Computed values

Calculations on oxygen incorporated on the phosphorus sublattice adjacent to cadmium incorporated on the indium sublattice in zinc-blende indium phosphide (charge 0, C3v symmetry, local vibrational mode: the 2nd highest of 2, in a phonon gap) with DFT (r2SCAN) (remark: the structure may be metastable in r2SCAN) yield a kinetic energy distribution (KED) fraction for the O atom in the defect of 0.78, a kinetic energy distribution (KED) fraction for the most strongly contributing of 3 In atoms located 2.21 Å from the defect O of 0.05, a proportion of the vibrational mode's kinetic energy carried by an In neighbour 2.21 Å away from the O of the defect (2nd greatest share of 3 such neighbours) of 0.05, a proportion of the vibrational mode's kinetic energy carried by an In neighbour 2.21 Å away from the O of the defect (3rd greatest share of 3 such neighbours) of 0.05 and a displacement angle θ relative to ⟨111⟩ (defect O) of 0 deg.
With r2SCAN with HSE06 band edges, we obtain for calcium incorporated on the hafnium sublattice in tetragonal hafnium oxide (at the chemical-potential limit giving the lowest formation energy, Δμ(Ca) = -5.88 eV, Δμ(Hf) = -9.07 eV (elemental references)) (remark: not checked against measurements) a ΔE_f(q = 0) with the Fermi energy at the VBM of 3.12 eV, a ΔE_f(q = -2) with the Fermi energy at the VBM of 5.61 eV and a formation energy with the Fermi level at midgap of -0.76 eV.